Computed values

1. rutile TiO$_2$ (P4$_2$/mnm), Cr substituting for Ti, charge 0, spin 1, about C2 symmetry, nucleus: Ti with 6 O at 1.85 to 2.09 Å, 3.55 Å from the atom with the most spin, mean of 2 alike: HSE06 hybrid DFT (remark: hardly checked against measurements for such a metal) ⁴⁷Ti Fermi contact term a$_{iso}$ -0.90 MHz, ⁴⁷Ti anisotropic hyperfine coupling b (A∥ = a + 2b) -0.24 MHz
2. monoclinic HfO$_2$, F–Ti defect pair (F$_{\mathrm{O}}$–Ti$_{\mathrm{Hf}}$), charge 0, spin 1/2, on the O site with 3 Hf at a mean 2.08 Å, about C1 symmetry, nucleus: Ti with 6 O at 2.00 to 2.32 Å and 1 F at 2.21 Å, part of the defect and with the most spin: HSE06 hybrid DFT (remark: transition-metal guests' couplings missed their lab check; much of the isotropic part may be the PAW potential's error; the orbital term is left out, and may be large) ⁴⁷Ti Fermi contact term a$_{iso}$ 47.2 MHz